First-principles data

r²SCAN on r²SCAN+rVV10 geometries predicts that a Mo atom (in F6Mo; bonded to 6 F, and to O of the surface) of reacted MoF6 (turned into F6MoO (with O from the slab, on Zn)) on hydroxylated wurtzite ZnO(10-10) with 3.0 on-top OH, 3.0 μ-OH and 3.0 H2O per square nanometre (coverage 0.75 per nm²) (remark: other products may be lower) has a ground-state Bader charge of Mo of 3.01 e.